Computed values

## NiSi (Pnma), Nb randomly substituted for Ni, defect-to-lattice-site ratio 6.2:100, corresponding to 12% of the nickel positions
r2SCAN on PBEsol geometries results
remark: a cell changed shape, which a film might not allow; not fully relaxed
approximate Ni share of the projected DOS at the Fermi level: 64 %
approximate Si share of the projected DOS at the Fermi level: 15 %
approximate Nb share of the projected DOS at the Fermi level: 20 %